According to r2SCAN on r2SCAN+rVV10 geometries, a Br atom (bonded to H, and to Ti of the surface) of intact adsorbed HBr on bare, unpassivated (101) surface of the anatase polymorph of TiO$_{2}$ (0.86 nm⁻² coverage) (remark: at best metastable, as a reacted form is lower) has a Q$_{Bader}$ of Br (ground state) of -0.14 e, a Bader charge on Br in the core-hole state, including the charge of the hole of 0.42 e and a Bader electron gain ΔN of the adsorbate in response to core ionization (overestimates the transferred charge) of 0.11.
At the DFT (r2SCAN) level, Br migration by the interstitial mechanism in RhAl [Pm-3m] (at the highest saddle for diffusion in three dimensions, Br next to 4 Al and 2 Rh) shows a Br Bader charge of -0.97 e and a Bader atomic volume of bromine of 17.1 Å³.
At the DFT (r2SCAN) level, Br at a vacancy trap on the Ni sublattice of Ni-Al compound Ni$_{2}$Al$_{3}$ [P$\bar{3}$m1, trigonal] (Br adjacent to 7 Al) shows a Br Bader charge of -1.17 e and a Bader atomic volume of bromine of 24.0 Å³.